First-principles data

Q: What does r²SCAN give for CdRhPdZn [F-43m]?
A: The lattice constant a is 6.229 Å, the density is 10.64 g/cm³ and the mean distance to the nearest neighbour is 2.697 Å.

Q: What does r²SCAN give for HfNi5 [Cmmm, no. 65] ((100) in-plane biaxial strain of -1.5%)?
A: The lattice constant a is 3.712 Å, the lattice constant b is 10.55 Å, the lattice constant c is 3.599 Å, the density is 11.12 g/cm³, the mean distance to the nearest neighbour is 2.467 Å and the shortest distance from Hf to its first shell of neighbours is 2.580 Å.

Task: estimate the r²SCAN result for ScGaAl2N4 [Cmmm] (-1% biaxial strain in the (100) plane).
Answer: lattice constant a 5.985 Å, lattice constant b 8.339 Å, lattice constant c 2.972 Å, density 5.030 g/cm³, mean distance to the nearest neighbour 2.071 Å and shortest distance from Al to its first shell of neighbours 2.085 Å

Task: estimate the r²SCAN result for HfS4Si [I41/amd, no. 141].
Answer: lattice constant a 8.245 Å, lattice constant c 7.368 Å, density 4.440 g/cm³, mean distance to the nearest neighbour 2.204 Å and mean distance from Hf to its 8 nearest neighbours 2.651 Å

Task: estimate the r²SCAN+D3(BJ) result for HfSSe [P3m1].
Answer: lattice constant a 3.690 Å, lattice constant c 18.13 Å, density 6.743 g/cm³, mean distance to the nearest neighbour 2.597 Å, shortest distance from S to its first shell of neighbours 2.541 Å and longest distance from S to its first shell of neighbours 2.554 Å

Task: estimate the r²SCAN result for Hf3ZrGe4Sb4 [I4mm] (at 2 GPa).
Answer: lattice constant a 5.349 Å, lattice constant c 17.16 Å, density 9.500 g/cm³, mean distance to the nearest neighbour 2.816 Å, shortest distance from Hf to its first shell of neighbours 2.849 Å and longest distance from Hf to its first shell of neighbours 3.120 Å

Q: What does r²SCAN give for KNaP2Zn2 [P-3m1, no. 164]?
A: The lattice constant a is 4.031 Å, the lattice constant c is 9.313 Å, the density is 3.229 g/cm³ and the mean distance to the nearest neighbour is 2.644 Å.

Q: What does HSE give for GaIn2N5Y2 [R-3m, no. 166]?
A: The lattice constant a is 3.329 Å, the lattice constant c is 39.44 Å, the density is 7.203 g/cm³, the mean distance to the nearest neighbour is 2.314 Å, the shortest distance from N to its first shell of neighbours is 2.241 Å and the longest distance from N to its first shell of neighbours is 2.365 Å.